Calculated properties

With DFT-HSE06, we obtain for BaPd2Sb2(100) surface (P4/nmm) (9.4 Å film) a calculated band gap of 0.00 eV.

Calculations on GaRu4 (I4/m) with DFT-PBEsol yield a calculated band gap of 0.00 eV.

Calculations on a (100) film of Ni5Ge (about 11 Å thick) with DFT-HSE06 yield a calculated band gap of 0.00 eV.

Calculations on the (100) surface of V5W2Cr (I4/mmm) (8.5 Å film) with HISS yield a calculated band gap of 0.00 eV.

Calculations on CaCdPd(001) surface (Pnma) (8.4 Å film) with r2SCAN+D3(BJ)-ATM yield a calculated band gap of 0.00 eV.

With DFT-HSE06, we obtain for KP2RbZn2(11-20) surface (P-3m1) (10.1 Å film) a calculated band gap of 1.90 eV.

Calculations on AuNiSbSn(11-20) surface (P3m1) (8.2 Å film) with HISS+SOC yield a calculated band gap of 0.00 eV.

Calculations on CrN4Ti3(11-20) surface (R-3m) (5.9 Å film) with DFT-HSE06 yield a calculated band gap of 0.00 eV.